ZB indium phosphide, P on the In site next to a Se substitutional on P, charge +1, C3v symmetry, local vibrational mode: the 3rd highest of 5, mostly of atoms other than the defect's P, 2-fold degenerate, in a phonon gap by DFT (r2SCAN) => share of the mode's kinetic energy (on a nearby P, the 4th highest in share of 4 such) 0.03
α-gallium nitride, Al substitutional on Ga next to the N self-interstitial, charge 0, C1 symmetry, local vibrational mode: the 5th highest of 6, in a phonon gap by DFT (r2SCAN) => share of the mode's kinetic energy (on the defect's Al) 0.48, share of the mode's kinetic energy (on an N 1.87 Å from the defect's Al) 0.10, share of the mode's kinetic energy (on a nearby Ga) 0.07, share of the mode's kinetic energy (on an N 1.90 Å from the defect's Al) 0.03, share of the mode's kinetic energy (on the defect's N) 0.02, angle of the motion from the c axis (for the defect's Al) 83 degrees
o-hafnium oxide in Pca2_1, Si substitutional on Hf next to the O self-interstitial, charge -2, at a 3-fold site of O, C1 symmetry, local vibrational mode: the 3rd highest of 3 found about its light atoms by DFT (r2SCAN) (remark: may lie within the host's longitudinal optical band) => share of the mode's kinetic energy (on the defect's Si) 0.23, share of the mode's kinetic energy (on an O 1.68 Å from the defect's Si) 0.18, share of the mode's kinetic energy (on an O 1.69 Å from the defect's Si) 0.14, share of the mode's kinetic energy (on an O 2.44 Å from the defect's O) 0.08, share of the mode's kinetic energy (on a nearby O) 0.04, share of the mode's kinetic energy (on the defect's O) 0.03
tungstenite (tungsten disulfide) in P6_3/mmc, N substitutional on S, 2H polytype, at the measured lattice, charge 0, C3v symmetry, local vibrational mode: the highest of 3 by DFT (r2SCAN) => share of the mode's kinetic energy (on the defect's N) 0.91, angle of the motion from the c axis (for the defect's N) 4 degrees